Formula; System; Theory; Remark; ⁷¹Ga quadrupole coupling constant (C_Q) [MHz]
low-density amorphous InGaZnO4 (4.75 g/cm³); "Ga atom (bonded to 4 O; 3.36 Å from the defect) at an O vacancy (charge 0; the missing O was bonded to 2 In and 1 Ga; nearest metals Ga at 1.6 Å, In at 1.8 Å, In at 2.4 Å, Ga at 3.4 Å and In at 3.6 Å)"; LAK on r2SCAN geometries; "such values missed their lab check; a learned potential made the glass"; 13.1
amorphous Ga2O3; Ga atom (bonded to 4 O at 1.82 to 1.91 Å), defect-free, quenched sample 1; r2SCAN with semicore states; "such values missed their lab check; a learned potential made the glass"; 15.0